Calculated properties

crystal	case	functional	remark	result
Si(100)-2×1:H, with a single H on every dimer atom	inhibitor layer of butylphosphonic acid (bound by BuPO3H2 + H* → PC4H10O3* + H2), 1.18 nm² surface unit cell, packing density 0.8 molecules/nm²	r²SCAN+rVV10	this layer may not form	fraction of the surface covered by the molecules' van der Waals spheres 0.32; diameter of the widest opening 7.7 Å; mean height of the molecules' top atoms above the surface 5.6 Å
gas-phase dissociation NiCl2(AsH3)⁻ → NiCl(AsH3)⁻ (rearranged) + Cl	-	ωB97M-V//ωB97X-D3(BJ)	not checked against measurements	dissociation energy at 0 K 3.85 eV
bare α-Al2O3(0001)	Zr atom (bonded to 4 N, and to 3 O of the surface) of intact adsorbed Zr(NEtMe)4, coverage 0.73 per nm²	PBEsol ΔSCF on r²SCAN+rVV10 geometries	not checked against measurements; less sure for a transition metal in a compound	core-level Zr 3d5/2 binding-energy shift (relative to Zr bonded to 4 N in gaseous Zr(NEtMe)4) 1.73 eV
gaseous Al(NCO)⁺	doublet, cation of: (isocyanato)aluminium	ωB97X-D3(BJ)	-	Al-N distance 1.684 Å
Ni-substituted polar orthorhombic HfO2 with Ni on 9.38% of cation sites and 4.69% of the O sites vacant to compensate it	fully relaxed, one Hf29Ni3O61 special quasirandom structure (SQS), single-domain, x_1 along the long axis and x_3 along P, with P referenced to fluorite	GGA-PBEsol	not checked against measurements; the gap is narrow, which makes responses unsure	piezoelectric constant e33 -0.87 C/m²; piezoelectric constant e31 -0.51 C/m²; piezoelectric constant e32 -0.72 C/m²; piezoelectric constant e15 0.03 C/m²; piezoelectric constant e24 0.91 C/m²
gaseous Ir(CO)3⁺	singlet, cation of: tricarbonyliridium	ωB97X-D3(BJ)	-	shortest Ir-C distance (center to ligand) 1.832 Å; longest Ir-C distance (center to ligand) 1.981 Å; smallest C-Ir-C angle 90 degrees; largest C-Ir-C angle 180 degrees
reaction NiCl2* + SiH3* → NiCl* + SiH3Cl* on Ni-terminated δ-Ni2Si(100) (axes b < a < c)	-	harmonic transition-state theory on rev-vdW-DF2	this method missed its lab check on barriers; further bonds break past the saddle	log10 of the forward rate constant in s⁻¹ (200 °C, per site at unit coverages) 1.6; log10 of the forward rate constant in s⁻¹ (300 °C, per site at unit coverages) 3.7; log10 of the forward rate constant in s⁻¹ (400 °C, per site at unit coverages) 5.1; log10 of the backward rate constant in s⁻¹ (300 °C, per site at unit coverages) 6.9
am-InGaZnO4	O atom (neighbours Zn at 1.89 Å (which has 4 O), Ga at 1.97 Å (4 O), In at 2.37 Å (6 O), In at 2.37 Å (6 O); 1.89 Å from the defect) at an O vacancy (charge 0; the missing O was bonded to 1 In and 2 Ga; nearest metals Ga at 1.6 Å, Ga at 1.8 Å, In at 2.3 Å, Zn at 2.9 Å and Zn at 3.0 Å), convolved with a 1 eV broadening function, energies calibrated on the observed peak of ZnO	LAK with a full core hole on r²SCAN geometries	such values missed their lab check; a learned potential made the glass	onset of the O K-edge absorption (where the cross-section reaches 0.25 Mb) 531.19 eV; centroid of the O K-edge absorption (over 528 to 548 eV) 538.38 eV; peak energy of the O K-edge absorption (1st of 3 peaks) 533.5 eV; peak energy of the O K-edge absorption (2nd of 3 peaks) 536.9 eV; peak energy of the O K-edge absorption (3rd of 3 peaks) 540.1 eV